Computed values

- one Hf atom on free-standing graphene with a divacancy whose 4 rim atoms are replaced by O, at the transition state for passing through: r²SCAN+rVV10 distance from the sheet's mid-plane 1.21 Å, Bader charge of Hf 2.24 e, Hirshfeld moment of Hf 0.00 μB, net spin moment 0 μB, shortest Hf-O distance 1.89 Å, shortest Hf-C distance 2.12 Å